Simulation summary

Task: estimate the r2SCAN+rVV10 result for polar orthorhombic (Pca21) HfO2 with Si on 6.25% of the cation sites ((111) layer biaxially strained by 0%, one Hf30Si2O64 quasirandom cell, no configurational averaging).
Answer: effective coordination number of Si 5.3, mean bond length of Si 1.799 Å, effective coordination number of Hf 6.4, mean bond length of Hf 2.114 Å, effective coordination number of O 3.1 and mean bond length of O 2.079 Å

Task: estimate the r2SCAN+rVV10 result for Si-doped t-Hf0.5Zr0.5O2 (P42/nmc, 6.25% Si on cation sites) (Hf15Zr15Si2O64 SQS supercell, one configuration, matched to the polar phase's (111) plane at -2% biaxial strain, own lowest-energy orientation) (remark: the tetragonal cell is distorted, and is tetragonal only on average).
Answer: effective coordination number of Si 4.0, mean bond length of Si 1.668 Å, effective coordination number of Hf 6.3, mean bond length of Hf 2.113 Å, effective coordination number of Zr 6.7 and mean bond length of Zr 2.145 Å